Computed values

Task: estimate the MS0 result for TlFeH6 in R-3 (remark: not the ground state).
Answer: volume 9.6 Å³ per atom

Q: What does PET-OMat-S (machine-learned potential) give for Ag2Cu4Ni3Sn3 in P3m1?
A: The volume is 14.9 Å³ per atom.